Calculated properties

PBEsol ΔSCF on r²SCAN+rVV10 geometries run on pristine Cu2O(111), C atom (bonded to H and 2 C; one of 3 alike) of intact adsorbed pyridine, surface coverage 0.81 nm⁻² (remark: not checked against measurements; another termination may be more stable; the surface is metastable, as it has a lower form; includes a rearrangement of the slab; less sure, as electrons probably drifted into a level that the hole pulls down) finished: C 1s core-level shift with respect to C with H and 2 C neighbors in free pyridine, mean over 3 such atoms = -0.09 eV
HSE06 ΔSCF on r²SCAN+rVV10 geometries run on hydroxylated α-cristobalite SiO2(101) (single silanols, 4.9 OH/nm²), C atom (in a molecule with no bond to the surface; bonded to 3 H and N; one of 10 alike) of intact adsorbed Ta(NMe2)5, surface coverage 0.61 nm⁻² (remark: not checked against measurements; at best metastable, as a reacted form is lower) finished: core-level C 1s binding-energy shift relative to C bonded to 3 H and N in gaseous Ta(NMe2)5 = -0.15 eV
PBEsol ΔSCF on HSE06 geometries run on 4H-SiC(11-20) with an overlayer of SiO2, C atom (bonded to 1 C at 1.51 Å and 3 Si at 1.96 to 1.99 Å; 1.6 Å from the defect's centre; 5.5 Å into the 4H-SiC from the interface) at a Si vacancy (charge +2; 6.8 Å into the 4H-SiC from the interface) in a stack (remark: atoms' shifts narrowly missed their lab check; one small model of the interface; atoms move off their sites) finished: ΔEB(C 1s) relative to the mean EB inside the 4H-SiC without the defect = 1.64 eV, initial-state C 1s CLS vs. the mean line of the defect-free 4H-SiC interior = 1.85 eV, C 1s CLS, final-state part (ref. mean line inside defect-free 4H-SiC) = -0.21 eV
HSE06 ΔSCF on r²SCAN geometries run on 4H-SiC, S–vacancy complex (S_C–v_C), 4H polytype, charge 0, on the C site with 4 Si at 1.88 to 1.90 Å, atom: C with 4 Si at 1.86 to 2.20 Å, 3.0 Å from the defect (remark: such values missed their lab check) finished: ΔEB(C 1s) relative to the same site in the perfect lattice = -0.50 eV, C 1s XPS chemical shift vs. the mean of all carbon sites in the defect-free crystal = -0.47 eV
r²SCAN ΔSCF on r²SCAN+rVV10 geometries run on bare Cu(111) surface, C atom (in C4H10AlO; bonded to 3 H and Al) of the adsorbed product of the step AlMe2(OiPr) → AlMe(OiPr)* + Me*, surface coverage 1.14 nm⁻² (remark: not checked against measurements; the product may have lower forms; the hole is probably overscreened in this small cell) finished: ΔBE (C 1s, adsorbate-free surface WF added) vs. C bonded to 3 H and Al in the gas-phase DMAI monomer, AlMe2(OiPr) = -1.08 eV, final-state (screening) part of the C 1s shift (relative to C bonded to 3 H and Al in gaseous AlMe2(OiPr), after adding the adsorbate-free surface's work function) = -1.94 eV
r²SCAN ΔSCF on r²SCAN+rVV10 geometries run on bare Ir(111) surface, C atom (bonded to 2 C and Co, and to Ir of the surface) of intact adsorbed dicobalt hexacarbonyl tert-butylacetylene, surface coverage 0.63 nm⁻² (remark: not checked against measurements; partly dissociated, with a bond stretched by over 18%; at best metastable, as a reacted form is lower) finished: core-level C 1s binding-energy shift (relative to C bonded to 2 C and 2 Co in gaseous CCTBA, after adding the adsorbate-free surface's work function) = -1.14 eV, initial-state part of the C 1s shift (relative to C bonded to 2 C and 2 Co in gaseous CCTBA, after adding the adsorbate-free surface's work function) = 1.24 eV, final-state (screening) part of the C 1s shift (relative to C bonded to 2 C and 2 Co in gaseous CCTBA, after adding the adsorbate-free surface's work function) = -2.38 eV
PBEsol ΔSCF on r²SCAN+rVV10 geometries run on pristine β-Ga2O3(010), C atom (bonded to 3 H and Si; C-Si 1.88 Å) of intact adsorbed SiMe2(NMe2)2, surface coverage 0.73 nm⁻² (remark: not checked against measurements; the surface is metastable, as it has a lower form; at best metastable, as a reacted form is lower) finished: C 1s core-level binding energy minus that of C bonded to 3 H and one Si in SiMe2(NMe2)2(g) = 1.47 eV
HSE06 ΔSCF on r²SCAN+rVV10 geometries run on hydroxylated bixbyite In2O3(111), with 3.4 bridging OH per nm², C atom (in C2H6In; bonded to 3 H and In; C-In 2.14 Å) of the adsorbed product of the step O-H* + InMe3 → O-InMe2* + CH4, coverage 0.56 per nm² (remark: not checked against measurements; the product may have lower forms) finished: C 1s binding energy shift with respect to C bound to 3 H and one In in gaseous trimethylindium = -1.45 eV
r²SCAN ΔSCF run on HfZrO4 [Pc, #7], C–Y complex (C_O–Y_Hf), polar orthorhombic phase, Hf and Zr in alternate (001) planes, charge -1, on the O site with 2 Hf at 2.12 to 2.24 Å and 2 Zr at 2.15 to 2.26 Å, atom: C with 1 O at 1.58 Å, 1 Hf at 2.12 Å, 2 Zr at 2.12 to 2.32 Å and 1 Y at 2.45 Å, part of the defect (remark: such values missed their lab check) finished: ΔEB(C 1s) relative to C_O (q = -2) = 2.56 eV, initial-state contribution to the C 1s core-level shift relative to substitutional C on the O site in charge state -2 = 2.28 eV, final-state contribution to the C 1s core-level shift relative to C on the O site in charge state -2 = 0.28 eV
HSE06 ΔSCF on r²SCAN geometries run on diamond (C), S–vacancy complex (S_C–v_C), charge 0, atom: C with 4 C at 1.54 to 1.57 Å, 3.1 Å from the defect (remark: such values missed their lab check; one k-point can split like atoms by about 0.3 eV) finished: C 1s core-level shift relative to the perfect crystal = 0.14 eV
HSE06 ΔSCF on r²SCAN+rVV10 geometries run on pristine β-Si3N4(0001), C atom (in C8H19N2Si; bonded to N and 3 C; one of 2 alike) of reacted SiH2(NHtBu)2 (split into C8H19N2Si (on N and Si), H (on Si) and 2 × H (on N)), surface coverage 0.67 nm⁻² (remark: not checked against measurements; the surface is metastable, as it has a lower form; other products may be lower) finished: core-level C 1s binding-energy shift (relative to C bonded to N and 3 C in gaseous SiH2(NHtBu)2) = 0.10 eV
CCSD(T) with a fixed core hole on r²SCAN+rVV10 geometries run on gaseous pyridine, C atom (bonded to H, N and C; one of 2 alike), in the isolated-molecule limit finished: C 1s chemical shift referenced to the carbon atom bonded to 4 H in the free CH4 molecule = 0.57 eV
PBEsol ΔSCF on r²SCAN+rVV10 geometries run on bare Pd(111) surface, C atom (in C2H6N; bonded to 3 H and N; one of 2 alike) of the adsorbed product of the step Ti(NMe2)4 → Ti(NMe2)3* + NMe2*, surface coverage 0.95 nm⁻² (remark: not checked against measurements; the product may have lower forms) finished: core-level C 1s binding-energy shift (relative to C bonded to 3 H and N in gaseous Ti(NMe2)4, a mean over 8 such atoms, after adding the adsorbate-free surface's work function) = -0.46 eV
RPBE ΔSCF on r²SCAN+rVV10 geometries run on bare Ta(110), C atom (in CH3; bonded to 3 H, and to 3 Ta of the surface; one of 2 alike) of reacted GaMe3 (split into CH3Ga (on Ta) and 2 × CH3 (on Ta)), coverage 0.81 per nm² (remark: not checked against measurements; other products may be lower) finished: C 1s CLS (ref.: C bonded to 3 H and Ga in GaMe3 gas, WF of adsorbate-free surface added) = -0.58 eV
RPBE ΔSCF on r²SCAN+rVV10 geometries run on distorted, bare (100) slab of cubic TaN, C atom (bonded to H, C and 2 Co) of intact adsorbed dicobalt hexacarbonyl tert-butylacetylene, surface coverage 0.65 nm⁻² (remark: not checked against measurements; the thin slab distorts; the surface is metastable, as it has a lower form; a lower magnetic state wasn't used; partly dissociated, with a bond stretched by over 18%; the slab is probably too thin, so it may be 0.4 eV off) finished: core-level C 1s binding-energy shift (relative to C bonded to H, C and 2 Co in gaseous CCTBA, after adding the adsorbate-free surface's work function) = -3.35 eV
PBEsol ΔSCF on r²SCAN+rVV10 geometries run on bare Ru(0001) surface, C atom (bonded to 3 H and C; one of 2 alike) of intact adsorbed iPrOH, surface coverage 0.99 nm⁻² (remark: not checked against measurements) finished: core-level C 1s binding-energy shift (relative to C bonded to 3 H and C in gaseous iPrOH, a mean over 2 such atoms, after adding the adsorbate-free surface's work function) = -0.98 eV
r²SCAN ΔSCF on r²SCAN+rVV10 geometries run on a-Al2O3 with OH coverage of 7.2 nm⁻², C atom (in a molecule with no bond to the surface; bonded to 3 H and C) of intact adsorbed Pt(MeCp)Me3, surface coverage 0.90 nm⁻² (remark: not checked against measurements; one small patch, and a learned potential made the glass; the surface is metastable, as it has a lower form) finished: core-level C 1s binding-energy shift (relative to C bonded to 3 H and C in gaseous Pt(MeCp)Me3) = -1.18 eV, initial-state part of the C 1s shift (relative to C bonded to 3 H and C in gaseous Pt(MeCp)Me3) = -0.45 eV, final-state (screening) part of the C 1s shift (relative to C bonded to 3 H and C in gaseous Pt(MeCp)Me3) = -0.73 eV
PBEsol ΔSCF on r²SCAN+rVV10 geometries run on bare anatase-phase TiO2 (101) substrate, C atom (bonded to H and 2 C; one of 3 alike) of intact adsorbed pyridine, surface coverage 0.86 nm⁻² (remark: not checked against measurements) finished: C 1s core-level shift with respect to C with H and 2 C neighbors in free pyridine, mean over 3 such atoms = 0.01 eV
RPBE ΔSCF on r²SCAN+rVV10 geometries run on bare Mo(110) surface, C atom (in C5H4; bonded to H and 2 C, and to Mo of the surface; one of 2 alike) of the adsorbed product of the step C5H5* → C5H4* + H* (earlier: Cp is adsorbed alone), surface coverage 0.89 nm⁻² (remark: not checked against measurements; the product may have lower forms) finished: core-level C 1s binding-energy shift (relative to C bonded to H and 2 C in gaseous CpH, C-C 1.35 to 1.46 Å, after adding the adsorbate-free surface's work function) = -1.18 eV
HSE06 ΔSCF on r²SCAN+rVV10 geometries run on bare monoclinic-phase ZrO2 (-111) substrate, C atom (in C4H10N; bonded to 2 H, N and C; one of 2 alike) of reacted Ta(NtBu)(NEt2)3 (split into C12H29N3Ta (on O and Zr) and C4H10N (on Zr)), surface coverage 0.56 nm⁻² (remark: not checked against measurements; other products may be lower) finished: core-level C 1s binding-energy shift (relative to C bonded to 2 H, N and C in gaseous Ta(NtBu)(NEt2)3, a mean over 6 such atoms) = -0.68 eV
r²SCAN ΔSCF on r²SCAN+rVV10 geometries run on NH-terminated TiN(111) (1 ML of NH on the sites of the next N layer), C atom (in CH3O3S, which has no bond to the surface; bonded to 3 H and S) of reacted MeSO3H (split into CH3O3S (with no bond to the surface) and H (on N)), surface coverage 1.08 nm⁻² (remark: not checked against measurements; an idealized termination; other products may be lower; the hole is probably overscreened in this small cell; a charge-transfer final state, so the main line may lie higher) finished: core-level C 1s binding-energy shift (relative to C bonded to 3 H and S in gaseous MeSO3H, after adding the adsorbate-free surface's work function) = -3.44 eV, final-state (screening) part of the C 1s shift (relative to C bonded to 3 H and S in gaseous MeSO3H, after adding the adsorbate-free surface's work function) = -0.87 eV
PBEsol ΔSCF on r²SCAN+rVV10 geometries run on bare wurtzite ZnO(10-10), C atom (in C2H6N; bonded to 3 H and N; one of 2 alike) of the adsorbed product of the step SiH(NMe2)3 → SiH(NMe2)2* + NMe2*, coverage 0.75 per nm² (remark: not checked against measurements; the product may have lower forms) finished: ΔBE(C 1s) vs. C bonded to 3 H and N in SiH(NMe2)3(g) = -0.99 eV
RPBE ΔSCF on r²SCAN+rVV10 geometries run on bare Al(111) surface, C atom (bonded to 3 H and N; one of 4 alike) of intact adsorbed Hf(NEtMe)4, surface coverage 0.69 nm⁻² (remark: not checked against measurements) finished: core-level C 1s binding-energy shift (relative to C bonded to 3 H and N in gaseous Hf(NEtMe)4, a mean over 4 such atoms, after adding the adsorbate-free surface's work function) = -0.98 eV
PBEsol ΔSCF on r²SCAN+rVV10 geometries run on bare W(110) surface, C atom (bonded to 3 H and Ga, and to W of the surface; one of 2 alike) of intact adsorbed GaMe3, surface coverage 0.88 nm⁻² (remark: not checked against measurements; at best metastable, as a reacted form is lower) finished: C 1s CLS (ref.: C bonded to 3 H and Ga in GaMe3 gas, WF of adsorbate-free surface added) = -1.25 eV